[HSE06] anatase (titanium(IV) oxide), N–Y defect pair (N_O–Y_Ti), spin-1/2 center with charge +1, near-Cs symmetry: spin population summed over all N atoms = 0.68 electrons, spin population summed over all O atoms = 0.35 electrons, spin population summed over all Ti atoms = -0.03 electrons, spin population summed over all Y atoms = 0.00 electrons